DFT results

With PBEsol, we obtain for O incorporated on the N sublattice (site 5 of 5) in ScIn3AlN5 (No. 160) (1 out of 15) a theoretical largest gap near E_F of 0.207 eV and a theoretical occupied-unoccupied gap of 0.000 eV. Calculations on the (11-20) surface of CsRbH2 (R-3m) (10.7 Å film) with revTPSS (remark: doubtful: it includes the strain energy of another functional's geometry) yield a surface formation energy of 0.22 J/m2. Calculations on BaCaZr2O6 (1 0 0) (No. 44) (11.8 Å thick layer) with MACE-MPA-0 (machine-learned potential) (remark: doubtful: the cells may differ in a second way, such as a distortion that only some of them made, so their differences needn't come from the stated change) yield a surface formation energy of 0.95 J/m2. Calculations on N incorporated on the S sublattice in Ga4Se3S (No. 156) (1 out of 4) with MACE-MPA-0+D3(BJ) (machine-learned potential) yield a substitution energy E_sub of 2.34 eV. With MACE-MPA-0 (machine-learned potential), we obtain for Ti2CN (No. 123) an atomic volume of 9.8 Å^3/atom. Calculations on monoclinic NaOH with PBEsol yield a lattice parameter a of 3.408 Å, a unit cell dimension b of 3.375 Å, a c of 5.671 Å, a ρ of 2.127 g/cc, an average nearest-neighbor distance of 1.420 Å and a β (conventional cell) of 106.8 deg. As measured, NaOH (Cmcm) has a density of 2.03 g/cm³. With PBE, we obtain for rock-salt TaC (Fm-3m) an enthalpy of formation of -0.66 eV per atom. In experiments on it, the formation enthalpy is -35 kcal/mol, or -0.759 eV/atom (298 K). Calculations on Mn2AgAl (P4/mmm) with LDA (remark: not the ground state) yield an enthalpy of formation of 0.23 eV per atom. Calculations on the (100) surface of GaAl4P5 (I-4) (17.3 Å film) with HSE06@PBE yield a theoretical minimum vertical band gap of 1.797 eV. With PBEsol, we obtain for Zr2NiZnAl2 (0 1 0) (No. 12) (3.8 Å thick layer) a surface formation energy of 1.82 J/m2. With PBEsol, we obtain for zinc-blende CuCl (1 1 0) (7.5 Å thick layer) an ionization potential (IP) of 5.29 eV. With r2SCAN+D3(BJ), we obtain for a sheet of red HgI2 (2-layer slab) a cleavage energy of 0.21 J/m2. With PBE+D3, we obtain for MgO (1 1 0) (No. 225) (11.9 Å thick layer) a CBM depth below vacuum of 2.16 eV. Measurements on MgO (Fm-3m) find an electron affinity of 0.85 eV. With SevenNet-0 (machine-learned potential), we obtain for L12 Co3Pt (1 1 1) (4.2 Å thick layer) a surface formation energy of 1.48 J/m2. Calculations on a sheet of TiSnTaS6 (No. 146) (2-layer slab) with r2SCAN+D3(BJ) yield an electronic DOS in a window of about ±0.2 eV centered on the Fermi energy of 0.195 states/eV per atom. With PBEsol, we obtain for half-Heusler HfNiSi a theoretical band-gap energy of 0.71 eV.